Calculated properties

Compound; Space group; Case; Theory; Remark; Result
MoS2; Pa-3; at 2 GPa; HSEsol; -; largest spin moment on one atom 2.181 μB
MnCuRbTe2; I-4m2; -1.2% uniaxial strain along [001]; hybrid DFT (HSE06); -; "largest spin moment on one atom 4.448 μB; energy relative to the unstrained cell 0.474 meV/atom; uniaxial stress, positive in tension -0.357 GPa"
H4NiO2Br2; C2/m; -; M08-SO; -; largest spin moment on one atom 1.695 μB
OsS2Cl12; C2/m; -; rVV10; doubtful: the result may have an error that comes from the set-up or the analysis; largest spin moment on one atom 1.231 μB